DFT results

According to PBEsol ΔSCF on r2SCAN+rVV10 geometries, an O atom (bonded to H, and to 3 W of the surface) of intact adsorbed OH on bare W(110) (coverage 0.88 per nm²) (remark: its lab check passed, but had no case like this) has an O 1s core-level binding energy (CLBE, Fermi-level reference, aligned to one measured peak) of 532.82 eV.
At the HSE06 ΔSCF on r2SCAN geometries level, an O atom (neighbours Zn at 1.88 Å (which has 3 O), Zn at 1.99 Å (4 O), Zn at 2.14 Å (4 O), In at 2.20 Å (6 O); 3.05 Å from the defect) at an O vacancy (charge +2; the missing O was bonded to 4 Zn; nearest metals Zn at 2.0 Å, Zn at 2.1 Å, Zn at 2.3 Å, Zn at 2.5 Å and Zn at 3.5 Å) in amorphous oxide of In and Zn in the atomic ratio 1:2 (remark: not checked against measurements; a learned potential made the glass; includes a lasting rearrangement of the glass; without the cell's charged background, about 0.2 eV higher per unit of positive charge) shows an oxygen 1s core-level binding energy minus its mean value in the film without defects of 0.39 eV.